{"compound": "Pr5Sn3", "space_group": "I4/mcm", "method": "r2SCAN, with independent particles", "optical constant k of the film at 193 nm": 2.13, "refractive index n of the film at 193 nm": 0.97, "thickness for OD 3 at 193 nm [nm]": 53}
{"compound": "mayenite electride (Ca6Al7O16)", "method": "r2SCAN, with independent particles", "optical constant k of the film at 193 nm": 0.10, "refractive index n of the film at 193 nm": 1.80}
{"compound": "ErCr4Al8 intermetallic", "space_group": "I4/mmm", "method": "r2SCAN, with independent particles", "optical constant k of the film at 193 nm": 2.58, "refractive index n of the film at 193 nm": 1.31}
{"compound": "double perovskite Dy2NiRuO6", "method": "r2SCAN with the gap of HSE06, with independent particles", "optical constant k of the film at 193 nm": 0.82, "refractive index n of the film at 193 nm": 2.21, "thickness for OD 3 at 193 nm [nm]": 127}
{"compound": "Be2 Ge1 N4 Si1", "space_group": "Pc", "method": "r2SCAN with the gap of HSE06, with independent particles", "optical constant k of the film at 193 nm": 0.09, "refractive index n of the film at 193 nm": 2.61}
{"compound": "Ba2HfTiO6", "space_group": "P4mm", "method": "r2SCAN with the gap of HSE06, with independent particles", "optical constant k of the film at 193 nm": 0.69, "refractive index n of the film at 193 nm": 2.06}
{"compound": "Sm-type Tb", "method": "r2SCAN, with independent particles", "optical constant k of the film at 193 nm": 1.43, "refractive index n of the film at 193 nm": 0.81}
{"compound": "Y3VO6", "space_group": "Cmc21", "method": "r2SCAN with the gap of HSE06, with independent particles", "optical constant k of the film at 193 nm": 0.14, "refractive index n of the film at 193 nm": 2.40}
{"compound": "ordered MgTe0.25Se0.75", "space_group": "R3m", "method": "r2SCAN with the gap of HSE06, with independent particles", "optical constant k of the film at 193 nm": 1.82, "refractive index n of the film at 193 nm": 2.10}
{"compound": "C2 O1 Th3", "space_group": "Immm", "method": "r2SCAN+rVV10, with independent particles", "optical constant k of the film at 193 nm": 1.27, "refractive index n of the film at 193 nm": 2.05}
{"compound": "warwickite MgGaO(BO3)", "method": "r2SCAN with the gap of HSE06, with independent particles", "optical constant k of the film at 193 nm": 0.04, "refractive index n of the film at 193 nm": 1.99}
{"compound": "CdAsP", "space_group": "Pna21", "method": "r2SCAN with the gap of HSE06, with independent particles", "optical constant k of the film at 193 nm": 2.38, "refractive index n of the film at 193 nm": 1.75}
{"compound": "V3Mn4Al", "space_group": "Pmmm", "method": "r2SCAN+rVV10, with independent particles", "optical constant k of the film at 193 nm": 1.98, "refractive index n of the film at 193 nm": 1.09}
{"compound": "barium tin oxide Ba6SnO2", "space_group": "C2/m", "method": "r2SCAN+rVV10, with independent particles", "optical constant k of the film at 193 nm": 0.79, "refractive index n of the film at 193 nm": 1.03}
{"compound": "strontium yttrium osmium oxide Sr2YOsO6", "space_group": "P21/c", "method": "r2SCAN with the gap of HSE06, with independent particles", "optical constant k of the film at 193 nm": 0.28, "refractive index n of the film at 193 nm": 2.07}
{"compound": "barium lutetium bismuth oxide Ba2LuBiO6", "space_group": "R-3", "method": "r2SCAN with the gap of HSE06, with independent particles", "optical constant k of the film at 193 nm": 0.03, "refractive index n of the film at 193 nm": 2.25}
{"compound": "Ti6Zn5In intermetallic", "space_group": "P4/mmm", "method": "r2SCAN, with independent particles", "optical constant k of the film at 193 nm": 2.17, "refractive index n of the film at 193 nm": 2.33}
{"compound": "antifluorite Mg2Si", "method": "r2SCAN with the gap of HSE06, with independent particles", "optical constant k of the film at 193 nm": 2.19, "refractive index n of the film at 193 nm": 0.50}
{"compound": "pyrochlore Lu2V2O7", "method": "r2SCAN+U with the gap of HSE06, with independent particles", "optical constant k of the film at 193 nm": 0.75, "refractive index n of the film at 193 nm": 2.12}
{"compound": "Al1 Sb1 Te1 Zn1", "space_group": "R3m", "method": "r2SCAN with the gap of HSE06, with independent particles", "optical constant k of the film at 193 nm": 2.57, "refractive index n of the film at 193 nm": 1.36}
{"compound": "chalcopyrite ZnSiAs2", "space_group": "I-42d", "method": "r2SCAN with the gap of HSE06, with independent particles", "optical constant k of the film at 193 nm": 2.75, "refractive index n of the film at 193 nm": 1.76}
{"compound": "iron germanide Fe6Ge5", "space_group": "C2/m", "method": "r2SCAN, with independent particles", "optical constant k of the film at 193 nm": 2.69, "refractive index n of the film at 193 nm": 1.87}
{"compound": "Sc4CoRu3 intermetallic", "space_group": "I4/mmm", "method": "r2SCAN, with independent particles", "optical constant k of the film at 193 nm": 2.59, "refractive index n of the film at 193 nm": 0.99}
{"compound": "As4 Se8 Si1", "space_group": "F-43m", "method": "r2SCAN+rVV10 with the gap of HSE06, with independent particles", "optical constant k of the film at 193 nm": 2.12, "refractive index n of the film at 193 nm": 1.17}